MEAM (force field) gives a (10-10) slab of NiCu$_{5}$ [P-3m1] (8.7 Å slab) a surface energy γ of 1.42 J/m2.
DFT-r2SCAN gives Cu$_{2}$HgSnSe$_{3}$S [Cm] an E$_{form}$ of -0.35 eV per atom.
DFT-HSE06 predicts that a (10-10) slab of Cu$_{7}$Zn$_{2}$ [P-62m] (12.0 Å slab) has a theoretical band gap E$_{g}$ of 0.00 eV.
r2SCAN+D3(BJ) gives La-site Mo ($\mathrm{Mo_{La}}$) (site 1 of 2) in cubic La$_{2}$O$_{3}$ (1 of 16 replaced) a net spin magnetic moment per cell of 3 μ_B and a largest local spin magnetic moment μ$_{spin}$ of 2.027 μ_B.
PET-MAD-S 1.6 (machine-learned potential) gives AgCd$_{2}$AlS$_{4}$ [I-42m] an arithmetic mean of the Voigt and Reuss shear moduli of 18.50 GPa, an E$_{Hill}$ of 50.51 GPa, a C$_{11}$ of 79.97 GPa, a C$_{12}$ of 54.94 GPa, a C$_{13}$ of 55.42 GPa and a C$_{33}$ of 71.75 GPa.
DFT-PBEsol predicts that TiMoAl$_{2}$ [Imm2] has a V/N of 15.3 Å3/atom.
DFT-HSE06 predicts that a (100) slab of HfSnSe$_{2}$Te$_{2}$ [C2/m] (6.2 Å slab) (remark: doubtful) has an E$_{vac}$ − E$_{F}$ of 5.66 eV.
HSEsol gives a (010) slab of Mg$_{2}$ZnTe$_{3}$ [Cc] (13.4 Å slab) an E$_{vac}$ − E$_{VBM}$ of 6.23 eV.
DFT-r2SCAN gives Rh substituting for Ni in LaNiO2 [P4/mmm] (1 in 8) a N(E) within ~0.4 eV of E$_{F}$ of 0.112 states/eV per atom, a spin polarization near E$_{F}$ of 35.74 %, a net spin magnetic moment per cell of 6.734 μ_B and a largest local spin magnetic moment μ$_{spin}$ of 1.016 μ_B.
DFT-r2SCAN predicts that W-site Nb ($\mathrm{Nb_{W}}$) (site 1 of 2) in W$_{3}$O$_{8}$ [P2/c] (1 of 12 replaced) has a substitution energy E$_{sub}$ of -2.55 eV.
DFT-r2SCAN gives a (110) slab of TaMoO$_{4}$ [I4$_{1}$md] (7.3 Å slab) an E$_{vac}$ − E$_{F}$ of 5.07 eV.
DFT-PBEsol predicts that the (010) surface of Be2ZnTe3 [Cc] (18.3 Å film) has an E$_{vac}$ − E$_{VBM}$ of 5.16 eV.
MGGAC predicts that a (110) slab of Nb$_{2}$CrMn [Fm-3m] (10.8 Å slab) has a N(E) within ~0.2 eV of E$_{F}$ of 0.672 states/eV per atom, a spin polarization near E$_{F}$ of -39.95 % and a largest local spin magnetic moment μ$_{spin}$ of 3.353 μ_B.
DFT-r2SCAN gives Pt substituting for Pd in PdIn [Pm-3m] (1 in 16) a substitution energy E$_{sub}$ of 0.12 eV.
vdW-DF-cx gives Zr$_{2}$TeSe [Pmc2$_{1}$] (remark: doubtful: the cell and its end members may not have kept one structure) an excess enthalpy over a mechanical mixture of Pnma ZrTe and Pnma ZrSe of 55.90 meV/atom.
r2SCAN+D3(BJ) predicts that an isolated sheet of Hf$_{4}$TiSSe$_{9}$ [Cm] (2 layers thick) has an E$_{vac}$ − E$_{VBM}$ of 5.82 eV.